{"compound": "AgGaAl5", "space_group": "P4/mmm", "system": "neutral gallium vacancy defect, 28-atom cell, from the pure elements", "method": "LAK", "remark": "doubtful: it includes the strain energy of another functional's geometry", "defect formation energy [eV]": 0.8}
{"compound": "Ti4CuGa5", "space_group": "P4/m", "system": "(110) surface, 13.1 Å film", "method": "DFT-PBEsol", "surface energy [J/m2]": 2.2}
{"compound": "PdNi3GeSi3", "space_group": "Pm", "system": "neutral germanium vacancy defect, 32-atom cell, from the pure elements", "method": "MACE-MPA-0 (machine-learned potential)", "defect formation energy [eV]": 1.2}
{"compound": "HgZn2Te3", "space_group": "Imm2", "system": "(010) facet, 6.6 Å film", "method": "DFT-PBEsol", "ionization energy [eV]": 5.0}
{"compound": "MgLaNO", "space_group": "Pmc21", "system": "neutral N vacancy, 32-atom cell, from the pure elements", "method": "BLYP", "remark": "doubtful: it includes the strain energy of another functional's geometry", "defect formation energy [eV]": 2.8}
{"compound": "Ga2Ge2O7", "space_group": "P21/c", "system": "bismuth atom occupying a germanium lattice site, 1 in 8", "method": "DD-RSH-CAM", "remark": "doubtful", "computed widest gap near the Fermi level [eV]": 3.283}
{"compound": "ZrTa3Al2C2", "space_group": "P3m1", "system": "neutral antisite tantalum on the aluminum sublattice (next to 6 Al and 6 Ta), 32-atom cell, from the pure elements", "method": "PET-MAD-S 1.6 (machine-learned potential)", "defect formation energy [eV]": 1.1}
{"compound": "4H(a)-TaSe2", "system": "iodine atom occupying a selenium lattice site (site 1 of 4), 1 in 24", "method": "r2SCAN+D3(BJ)", "lattice constant a [Å]": 3.456, "lattice constant c [Å]": 25.83, "mean distance from the doped site to its 3 nearest neighbours [Å]": 2.827, "change in volume per atom [%]": 1.096}
{"compound": "CaRhGeSi2", "space_group": "I4mm", "system": "(100) facet, 4.2 Å film", "method": "PBEsol+DMFT", "largest lasting moment of a d shell in the paramagnet [μB]": 0.055, "largest instantaneous moment of a d shell [μB]": 1.134, "mass enhancement of the quasiparticles": 1.037}
{"compound": "cubic Sc2O3", "system": "calcium atom occupying a scandium lattice site (site 1 of 2), 1 in 16", "method": "DFT-PBEsol", "substitution energy [eV]": 4.1}
{"compound": "Mo7Ag", "space_group": "P4/mmm", "system": "neutral antisite molybdenum on the silver sublattice, 32-atom cell, Mo-rich", "method": "mBEEF", "remark": "doubtful: it includes the strain energy of another functional's geometry", "defect formation energy [eV]": 0.0}
{"compound": "CaMgGa2", "space_group": "Fm-3m", "system": "zinc atom occupying a magnesium lattice site, 1 in 8", "method": "DFT (r2SCAN)", "substitution energy [eV]": 0.6}
{"compound": "HfTe5", "space_group": "Cm", "system": "2D form, 2 layers", "method": "DFT (LDA)", "remark": "doubtful", "ionization energy [eV]": 4.7}
{"compound": "PbMn2O6", "space_group": "P-31m", "system": "vanadium atom occupying a manganese lattice site, 1 in 6", "method": "DFT (r2SCAN)", "remark": "not the ground state", "density of states within about 0.4 eV of the Fermi level [states/eV per atom]": 0.137, "spin polarisation near the Fermi level [%]": -29.66, "net spin moment of the cell [μB]": 14.41, "largest spin moment on one atom [μB]": 2.742}
{"compound": "CrSeBr", "space_group": "P3m1", "method": "r2SCAN+rVV10", "net moment [μB/atom]": 1.0}
{"compound": "Hf6C5O", "space_group": "C2/m", "method": "HSEsol", "density of states within about 0.4 eV of the Fermi level [states/eV per atom]": 0.160}